When a surface Ga atom (bonded to 3 As, and to I of the adsorbate; 0.2 Å below the adsorbate-free surface's top heavy atom) beside reacted SiH2I2 (split into H2ISi (on As) and I (on Ga)) on bare GaAs(110) (coverage 0.74 per nm²) is calculated with r2SCAN ΔSCF on r2SCAN+rVV10 geometries (remark: its lab check passed, but had no case like this; other products may be lower), the core-level Ga 2p3/2 binding-energy shift (relative to the substrate's own line) is 0.19 eV, the initial-state part of the Ga 2p3/2 shift (relative to the substrate's own line) is -0.06 eV and the final-state (screening) part of the Ga 2p3/2 shift (relative to the substrate's own line) is 0.25 eV.
When a surface Ga atom (bonded to H and 3 O; level with the adsorbate-free surface's top heavy atom) beside reacted SiH(NMe2)3 (split into C4H12N2Si (on Ga and O), H (on Ga) and C2H6N (on Ga)) on clean β-Ga2O3(010) surface (coverage 0.73 per nm²) is calculated with HSE06 ΔSCF on r2SCAN+rVV10 geometries (remark: its lab check passed, but had no case like this; the surface is metastable, as it has a lower form; other products may be lower), the core-level Ga 2p3/2 binding-energy shift (relative to the substrate's own line) is -1.05 eV.
We ran r2SCAN ΔSCF on r2SCAN+rVV10 geometries on a surface Ga atom (bonded to 3 N, and to Cl of the adsorbate; 0.1 Å below the adsorbate-free surface's top heavy atom; Ga-N 1.82 to 1.94 Å, Ga-adsorbate Cl 2.31 Å; one of 2 alike) beside intact adsorbed Si2Cl6 on clean GaN(10-10) (coverage 1.01 per nm²) (remark: its lab check passed, but had no case like this; partly dissociated, with a bond stretched by over 18%; at best metastable, as a reacted form is lower) and found that its core-level Ga 2p3/2 binding-energy shift (relative to the substrate's own line) is 0.26 eV, its initial-state part of the Ga 2p3/2 shift (relative to the substrate's own line) is 0.18 eV and its final-state (screening) part of the Ga 2p3/2 shift (relative to the substrate's own line) is 0.08 eV.